First-principles data

With r2SCAN meta-GGA, we obtain for Ba3Cr2Se6 (R-3c) a mass per unit volume of 5.52 g/cm^3, an energy relative to competing phases of 39 meV atom⁻¹ and a cohesive energy (E_coh) of 4.22 eV/atom.

With r2SCAN meta-GGA, we obtain for Mg3HgTe4 (P-43m) a mass per unit volume of 4.77 g/cm^3, an energy relative to competing phases of 9 meV atom⁻¹ and a cohesive energy (E_coh) of 2.67 eV/atom.

Calculations on SrCuScTe3 (Pnma) with r2SCAN meta-GGA yield a mass per unit volume of 5.71 g/cm^3 and a cohesive energy (E_coh) of 4.06 eV/atom.

Calculations on Ho4GaS3 (Pm-3m) with r2SCAN meta-GGA yield a mass per unit volume of 7.93 g/cm^3, an energy relative to competing phases of -4 meV atom⁻¹ and a DOS at the Fermi level of 0.23 per eV per atom.

With r2SCAN meta-GGA, we obtain for Nb2SiC (P63/mmc) a mass per unit volume of 6.74 g/cm^3, an energy relative to competing phases of 65 meV atom⁻¹, a cohesive energy (E_coh) of 6.90 eV/atom and a DOS at the Fermi level of 0.30 per eV per atom.

Calculations on La3FeO6 (Cmc21) with r2SCAN meta-GGA yield a mass per unit volume of 5.96 g/cm^3, an energy relative to competing phases of 1 meV atom⁻¹ and a cohesive energy (E_coh) of 6.59 eV/atom.

Experiment gives Fe2SnS4 (distorted inverse spinel, I41/a) a density of 4.32 g/cm³ (single crystal, X-ray density, X-ray diffraction). With r2SCAN meta-GGA, we obtain for Fe2SnS4 (Pnma) a mass per unit volume of 4.27 g/cm^3, an energy relative to competing phases of 105 meV atom⁻¹ and a cohesive energy (E_coh) of 3.92 eV/atom.

With r2SCAN meta-GGA, we obtain for Zr2Zn2Al (I4/mmm) a mass per unit volume of 6.37 g/cm^3, an energy relative to competing phases of 92 meV atom⁻¹, a cohesive energy (E_coh) of 3.93 eV/atom and a DOS at the Fermi level of 0.51 per eV per atom.

In the lab, Sr2NiWO6 (tetragonal double perovskite, I4/m) shows a density of 6.97 g/cm³ (powder, nanostructure, 292 K, X-ray density, nanocrystalline, 49 nm crystallites, XRD Rietveld refinement). With r2SCAN meta-GGA, we obtain for double perovskite Sr2NiWO6 (I4/m) a mass per unit volume of 6.98 g/cm^3, an energy relative to competing phases of -36 meV atom⁻¹ and a cohesive energy (E_coh) of 5.95 eV/atom.

In the lab, PbBi2Te4 (R-3m) shows a density of 7.92 g/cm³ (trigonal). With vdW-DF3-opt2, we obtain for rucklidgeite (PbBi2Te4) a mass per unit volume of 7.83 g/cm^3 and an energy relative to competing phases of -4 meV atom⁻¹.

With r2SCAN meta-GGA, we obtain for V6MoMn (P4/mmm) a mass per unit volume of 7.12 g/cm^3, an energy relative to competing phases of 45 meV atom⁻¹, a cohesive energy (E_coh) of 4.67 eV/atom and a DOS at the Fermi level of 1.11 per eV per atom.

With r2SCAN+rVV10, we obtain for Sr2MgH6 (P-3m1) a mass per unit volume of 3.18 g/cm^3, an energy relative to competing phases of -1 meV atom⁻¹ and a cohesive energy (E_coh) of 2.76 eV/atom.

Calculations on Cr5B6 (Cmmm) with r2SCAN meta-GGA yield a mass per unit volume of 6.04 g/cm^3, an energy relative to competing phases of 13 meV atom⁻¹, a cohesive energy (E_coh) of 5.35 eV/atom and a DOS at the Fermi level of 0.48 per eV per atom.

With r2SCAN meta-GGA, we obtain for BaSn(BO3)2 (R-3) a mass per unit volume of 4.80 g/cm^3, an energy relative to competing phases of -22 meV atom⁻¹ and a cohesive energy (E_coh) of 6.08 eV/atom.

Calculations on Ir2HfSi (Pnma) with r2SCAN meta-GGA yield a mass per unit volume of 15.98 g/cm^3, an energy relative to competing phases of 38 meV atom⁻¹, a cohesive energy (E_coh) of 7.30 eV/atom and a DOS at the Fermi level of 0.541 per eV per atom.

Calculations on W2Si (I4/mcm) with optB86b-vdW yield a mass per unit volume of 15.11 g/cm^3, an energy relative to competing phases of 52 meV atom⁻¹ and a DOS at the Fermi level of 0.59 per eV per atom.